{"formula": "Hg2Cd2MgS5", "sg": "R3m", "xc": "PET-OMat-S (machine-learned potential)", "Hill shear modulus [GPa]": 17.14, "E_Hill [GPa]": 46.32, "C11 [GPa]": 81.20, "C12 [GPa]": 40.53, "C13 [GPa]": 35.22, "C33 [GPa]": 84.19}